Computed values

PBEsol run on MgSn2O3 (magnesium tin oxide) in P2_1/m, (010) facet, t_film = 8.0 Å (remark: doubtful: it includes the strain energy of another functional's geometry) finished: surface energy per unit area = 0.58 J m⁻²
MACE-MPA-0+D3(BJ) (machine-learned potential) run on TaVSe5 (tantalum vanadium selenide) in Pm finished: volume = 27.0 A^3/atom
PBEsol run on C4 Mo2 Si1 Ti1 in P3m1, neutral C vacancy (site 6 of 8), vs. pure elements, 48 atoms/cell finished: E_f = 0.50 eV
SCAN run on Li2PdH4 (lithium palladium hydride) in I4/mmm (remark: doubtful: it includes the strain energy of another functional's geometry) finished: heat of formation = -0.38 eV per atom